Calculated properties

[r²SCAN+rVV10] OH-terminated a-WO₃ (4.1 OH/nm²) as a model for tungsten native oxide, reaction HfCpCl3 → Hf(C5H5)Cl2* + Cl* (HfCpCl3 = trichloro(cyclopentadienyl)hafnium), simulation cell cross-section 1.46 nm² (remark: one patch of a glass that a learned potential made): dTS(Hf–O) of the bond formed in the reaction = 1.95 Å, dTS(Cl–W) of the bond formed in the reaction = 2.54 Å, Hf–Cl separation at the saddle point for the bond that breaks = 3.37 Å, TS imaginary frequency (lower bound) = 14 cm⁻¹
[r²SCAN+rVV10] bare W(110), reaction HfCp(OMe)3 → Hf(C5H5)(OMe)2* + OMe* (HfCp(OMe)3 = (cyclopentadienyl)trimethoxohafnium), 1.13 nm² cell: Hf–O separation at the saddle point for the bond that breaks = 3.33 Å, TS imaginary frequency (lower bound) = 125 cm⁻¹
[r²SCAN+rVV10] OH-terminated amorphous TiO₂ (4.1 OH nm⁻²), reaction HfCl4 → HfCl3* + Cl*, simulation cell cross-section 1.46 nm² (remark: one patch of a glass that a learned potential made): dTS(Hf–O) of the bond formed in the reaction = 2.08 Å, dTS(Cl–Ti) of the bond formed in the reaction = 2.31 Å, Hf–Cl separation at the saddle point for the bond that breaks = 3.27 Å, TS imaginary frequency (lower bound) = 50 cm⁻¹
[r²SCAN+rVV10] bare hexagonal La2O3(0001), reaction HfCl4 → HfCl3* + Cl* (dissociative adsorption), periodic surface cell, 1.20 nm² (remark: the saddle may be that of another motion): transition-state interatomic distance of the Hf–O bond made in the reaction = 1.86 Å, transition-state interatomic distance of the Cl–La bond made in the reaction = 3.00 Å, R(Hf-Cl) in the transition-state geometry, bond broken = 4.01 Å, lower limit of the transition-state imaginary frequency = 24 cm⁻¹
[r²SCAN+rVV10] α-cristobalite SiO2(101) with 4.9 single silanols per nm², reaction O-SiMe3* + HfCl4 → O-HfCl3* + SiMe3Cl (inhibitor's displacement; following O-H* + SiMe3(NMe2) → O-SiMe3* + HNMe2; the grafted Si is bonded to one O of the surface), 1.63 nm² cell: transition-state interatomic distance of the Hf–O bond made in the reaction = 2.17 Å, transition-state interatomic distance of the Si–Cl bond made in the reaction = 2.73 Å, R(Si-O) in the transition-state geometry, bond broken = 2.48 Å, R(Hf-Cl) in the transition-state geometry, bond broken = 2.43 Å, lower limit of the transition-state imaginary frequency = 158 cm⁻¹
[r²SCAN+rVV10] bare a-HfO₂ slab, etch step (*F)3(*O)2(*OH)HfF → the surface without it + HfF4(g) (HfF4 leaving; once the site has reacted with 4 HF), 1.19 nm^2 surface supercell (remark: one patch of a glass that a learned potential made; the saddle covers only part of the step): Hf–O separation at the saddle point (shortest of 3 bonds broken in the reaction) = 2.18 Å, Hf–O separation at the saddle point (longest of 3 bonds broken in the reaction) = 3.55 Å, F–Hf separation at the saddle point (shortest of 3 bonds broken in the reaction) = 2.89 Å, F–Hf separation at the saddle point (longest of 3 bonds broken in the reaction) = 4.03 Å, lower limit of the imaginary vibrational frequency at the transition state = 50 cm⁻¹